Substitutional zirconium on the silicon site adjacent to a silicon vacancy defect in alpha-quartz SiO2 (charge -1, spin 1/2, about C1 symmetry, nucleus: Zr with 6 O at 1.96 to 2.42 Å, part of the defect, 2.42 Å from the atom with the most spin) was studied in r2SCAN on HSE06 geometries (remark: the isotropic part is numerically unsure by about 3 MHz; the isotropic part lacks core polarization; in a test radical the isotropic part was over 25% off the all-electron value), where its isotropic ⁹¹Zr hyperfine coupling a equals 4.21 MHz.

Within HSE06 on r2SCAN geometries, a Zn atom (bonded to 5 O; 3.85 Å from the defect) at an O vacancy (charge +2; the missing O was bonded to 1 In, 1 Ga and 1 Zn; nearest metals Zn at 2.3 Å, Ga at 2.7 Å, In at 3.0 Å, In at 3.1 Å and Ga at 3.4 Å) in amorphous phase of In-Ga-Zn-O with 2:1:2 cation stoichiometry (remark: such values missed their lab check; a learned potential made the glass) is found to have a quadrupole coupling C_Q of ⁶⁷Zn of -23.4 MHz.

Within PBE0-D3(BJ), the gas-phase reaction Ti(N(CH3)2)2Cl2 → TiH(N(CH3)2)Cl2 + CH3NCH2 is found to have a magnitude of the transition state's imaginary frequency of 267 cm-1, a C-H distance in the transition state (breaking bond) of 2.112 Å, a Ti-N distance in the transition state (breaking bond) of 2.24 Å and a Ti-H distance in the transition state (forming bond) of 1.735 Å.

Within PBE0-D4//rev-vdW-DF2, the sublimation Al2(C2H6NO)2(Et)4(s) → Al2(C2H6NO)2(Et)4(g) (C2H6NO has SMILES NCC[O-]) (molecular crystal, space group P21/c, 2 formula units per primitive cell) (remark: the same calculation in rev-vdW-DF2 missed its lab check on differences between like compounds) is found to have a static sublimation energy (no vibrations) of 135.0 kJ/mol, a sublimation enthalpy at 298 K of 130.4 kJ/mol and a D4 dispersion part of the static sublimation energy of 113.7 kJ/mol.

the elementary step CHC* → CH* + C* on HfN(100) with mixed Hf/N termination was studied in RPBE//rev-vdW-DF2 (remark: the program warned about an electronic state), where its activation barrier from the adsorbed reactant equals 2.94 eV.

Within LAK on r2SCAN geometries, an O atom (bonded to 1 In and 2 Ga; 1.89 Å from the defect) at interstitial H (charge +1; as a hydroxyl; nearest metals In at 2.7 Å, In at 2.7 Å, Ga at 2.8 Å, In at 2.8 Å and In at 2.9 Å) in amorphous In-Ga oxide (In:Ga = 1:1) (remark: such values missed their lab check; a learned potential made the glass; includes a lasting rearrangement of the glass) is found to have a quadrupole coupling C_Q of ¹⁷O of 4.39 MHz.

Within r2SCAN + T-matrix and Boltzmann transport, substitutional zirconium on the indium site in ZnInGaO4 in R3m, rhombohedral (ordered model, charge +1, no free-carrier scattering, averaged over directions) (remark: this method missed its lab check on dopants that give free carriers; the defect's scattering is probably a little low; the change in the bonds probably reaches beyond the atoms calculated; the real, disordered material conducts heat much less well) is found to have a threshold defect concentration (lowering the lattice thermal conductivity at 300 K by 10%) of 2.4e+20 cm⁻³.

monoclinic (P21/c) Hf0.5Zr0.5O2 with Al on 6.25% of the cation sites, compensating vacancies on 1.56% of the O sites and uncompensated vacancies on 1.56% of the O sites (stress-free, one quasi-random Hf15Zr15Al2O62 cell) was studied in r2SCAN+rVV10, where its density equals 7.717 g/cm³ and its effective polar phonon frequency equals 351 cm-1.